| formula | case | theory | remark | distance from the attacked Si to the leaving O [Å] | distance from the attacked Si to the molecule's Cl [Å] | distance from the molecule's Cl to the transferred H [Å] | distance from the leaving O to the transferred H [Å] |
|---|---|---|---|---|---|---|---|
| glassy La$_2$Si$_2$O$_7$ | reaction Si-O + HCl → Si-Cl + H-O of one molecule with one Si-O bond, 1.6 Å Si–O bond, the one site taken for a low TS, attacked Si neighbours 4 O, leaving O neighbours 1 Si and 2 La, 95° and 116° to the bond, FS | r2SCAN+rVV10 | a learned potential made the glass; other bonds change too; the molecule falls apart with no barrier; the attacked bond doesn't fully break | 1.69 | 2.65 | 2.49 | 0.98 |